First-principles data

NpOS in P4/nmm, As substituting for S, 1 in 8 / DFT-PBEsol (remark: doubtful) / density of states within about 0.4 eV of the Fermi level: 1.732 states/eV per atom / spin polarisation near the Fermi level: 96.87 %
Ba₂Ag₄InSn₃ in C222, #21 / DFT-PBEsol / density of states within about 0.4 eV of the Fermi level: 0.498 states/eV per atom
Sr₈Cu₇Pd in Pmm2, #25, intermediate defect pair / DFT-r2SCAN / density of states within about 0.4 eV of the Fermi level: 0.568 states/eV per atom
NaCl-type NpN, neutral V_Np center, 32 atoms/cell / DFT-PBEsol / density of states within about 0.4 eV of the Fermi level: 2.032 states/eV per atom / spin polarisation near the Fermi level: 70.23 % / largest spin moment on one atom: 2.506 μB
AgCu5 in P4/mmm / r2SCAN+SOC / density of states within about 0.4 eV of the Fermi level: 0.293 states/eV per atom
Hf₃TiPt₆ in Amm2, #38 / DFT-r2SCAN / density of states within about 0.4 eV of the Fermi level: 0.481 states/eV per atom / energy of mixing from Hf2Pt3 and Ti2Pt3 in the I4/mmm structure: 7.108 meV/atom
SnGe2 in Cm, Sb substituting for Sn (next to 1 Ge and 3 Sn), 1 in 12 / DFT-r2SCAN / density of states within about 0.4 eV of the Fermi level: 0.188 states/eV per atom
Ti₄CuAl₅ in P3m1, #156, neutral V_Al center (site 5 of 5), 40 atoms/cell / vdW-DF2 / density of states within about 0.4 eV of the Fermi level: 0.823 states/eV per atom
LaNi2GeN in C2/c, neutral N vacancy, 30-atom cell / DFT-r2SCAN / density of states within about 0.4 eV of the Fermi level: 0.576 states/eV per atom
MoPt2Si3 in Pmc21, Co substituting for Pt (10-fold site), 1 in 8 / HISS / density of states within about 0.4 eV of the Fermi level: 0.133 states/eV per atom
La₅Sb₃Br in P6₃/mcm, #193, neutral Sb_Br center, 36 atoms/cell / r2SCAN+SOC / density of states within about 0.4 eV of the Fermi level: 0.747 states/eV per atom
CaAuAl₄Ge₂ in R3̄m, #166 / MS0 / density of states within about 0.4 eV of the Fermi level: 0.180 states/eV per atom
PtNi₅GeSi₅ in Pm, #6 / HSE12s / density of states within about 0.4 eV of the Fermi level: 0.210 states/eV per atom
Re3CdGe2 in P6/mmm / optB86b-vdW / density of states within about 0.4 eV of the Fermi level: 0.649 states/eV per atom
TiPdNiAl in F4̄3m, #216 / SCAN / density of states within about 0.4 eV of the Fermi level: 0.718 states/eV per atom
CaPd₂P₂ in P2/m, #10, neutral Bᵢ center, 30 atoms/cell / DFT-PBEsol / density of states within about 0.4 eV of the Fermi level: 0.335 states/eV per atom
Nb₃Pd in Pm3̄n, #223, neutral V_Nb center, 32 atoms/cell / DFT-r2SCAN / density of states within about 0.4 eV of the Fermi level: 0.971 states/eV per atom
Mo3VTe8 in Imm2 / rVV10 / density of states within about 0.4 eV of the Fermi level: 0.396 states/eV per atom / spin polarisation near the Fermi level: -11.83 % / largest spin moment on one atom: 0.697 μB
Ca2Pt2Sn in C2/m, Ge substituting for Sn, 1 in 6 / DFT-r2SCAN / density of states within about 0.4 eV of the Fermi level: 0.422 states/eV per atom
Nb₄WCr₃N₄ in P4mm, #99 / DFT-PBEsol / density of states within about 0.4 eV of the Fermi level: 0.368 states/eV per atom
NaCl-type HfB / MS2 / density of states within about 0.4 eV of the Fermi level: 0.581 states/eV per atom
Cr₂As in P4/nmm, #129, Mn_Cr center (9-fold site), 1 out of 16 / HSE03 (remark: doubtful: the run may have ended in a false, metastable or unconverged electronic or spin state) / density of states within about 0.4 eV of the Fermi level: 0.344 states/eV per atom / spin polarisation near the Fermi level: 48.54 % / net spin moment of the cell: 49.23 μB / largest spin moment on one atom: 4.285 μB
Ti₅Ru₆Zn in Immm, #71 / OFR2 / density of states within about 0.4 eV of the Fermi level: 0.525 states/eV per atom
BaCuSi in P213, neutral Si-on-Cu antisite, 24-atom cell / r2SCAN+SOC / density of states within about 0.4 eV of the Fermi level: 0.512 states/eV per atom
CoNiCuAl₂ in P3m1, #156, Pt_Cu center, 1 out of 6 / SCAN / density of states within about 0.4 eV of the Fermi level: 0.593 states/eV per atom
BaFe₂Al₉ in P6/mmm, #191, Pt_Fe center, 1 out of 4 / DFT-HSE06 / density of states within about 0.4 eV of the Fermi level: 0.319 states/eV per atom
NiAgCu₂ in P4/mmm, #123, Au_Ni center, 1 out of 8 / DFT-PBEsol / density of states within about 0.4 eV of the Fermi level: 0.639 states/eV per atom
Ag₂CuSn in Pmmn, #59 / SCAN / density of states within about 0.4 eV of the Fermi level: 0.266 states/eV per atom
TaW₃S₂Se₆ in P3m1, #156 / OFR2 / density of states within about 0.4 eV of the Fermi level: 0.201 states/eV per atom
W₅Mo₇ in P2/m, #10, neutral W_Mo center (site 4 of 4), 24 atoms/cell / r2SCAN+SOC / density of states within about 0.4 eV of the Fermi level: 0.512 states/eV per atom
YPd₈Ga₄ in C2/m, #12, In_Ga center, 1 out of 8 / DFT-PBEsol (remark: doubtful: it relaxed to a cell whose proportions differ from the given one's by over 8%) / density of states within about 0.4 eV of the Fermi level: 0.412 states/eV per atom
VNi7 in Amm2 / LDA (VWN) / density of states within about 0.4 eV of the Fermi level: 1.576 states/eV per atom